Mg₂Rh₄AlSi (space group P4/mmm) by r²SCAN → density of states at the Fermi level 0.18 per eV per atom
Ti₂FePt (space group P4/mmm) by r²SCAN → ε″ (interband, 0.5 eV) 68, ε″ (interband, 0.75 eV) 52, ε″ (interband, 1 eV) 46, ε″ (interband, 1.25 eV) 28, ε″ (interband, 1.5 eV) 21, ε″ (interband, 2 eV) 19